Calculated properties

PBEsol gives the Σ5 (670)/(9-20) asymmetric tilt grain boundary with a [001] tilt axis in FCC Al (remark: the same calculation in r2SCAN missed its lab check) a grain boundary energy of 0.598 J/m². RPBE predicts that the Σ99 (557)[1-10] STGB in FCC copper (remark: the same calculation in r2SCAN missed its lab check; a lower structure may exist; may depend on the cell's size) has a grain boundary energy of 0.524 J/m². r2SCAN gives the Σ99 (557)[1-10] symmetric tilt grain boundary in fcc Au (remark: this method missed its lab check; a lower structure may exist; may depend on the cell's size) a grain boundary energy of 0.279 J/m² and an excess volume per area of 0.28 Å. RPBE predicts that the Σ31 (651)[-111] symmetric tilt grain boundary in bcc Nb (remark: the same calculation in r2SCAN missed its lab check; may depend on the cell's size) has a grain boundary energy of 0.804 J/m².